Calculated properties

* CsZnAs3O6 (R3): r²SCAN E_form -1.45 eV per atom
* ReWS2Se2 (P3m1, no. 156), at 1.5 GPa: DFT-LDA theoretical band gap 0.00 eV